HSE06@PBE gives Al3PAs2 in I-4m2 a computed energy gap of 2.1 eV. r²SCAN predicts that hexagonal Nb<sub>3</sub>Te<sub>4</sub> in No. 176 (uniaxial [1-100] strain of -1%) has a unit-cell parameter c of 3.672 angstrom, a ρ<sub>calc</sub> of 7.118 g/cc, an average distance from each atom to its closest neighbor of 2.802 angstrom, a minimum first-shell coordination distance d<sub>min</sub> of Nb of 2.784 angstrom, a longest Nb–X distance (X = first-shell neighbor) of 3.038 angstrom and an average lateral strain of 0.273 %. Measurements on unstrained Nb3Te4 (P63/m) find a = 10.671, c = 3.647 Å.